DFT results

Formula, Space group, Case, Functional, D(E) averaged from about 0.4 eV below to about 0.4 eV above EF [states/eV per atom]
YNi2Al3, P6/mmm, "neutral Y vacancy (18-fold site), 36-atom cell", PBEsol, 0.468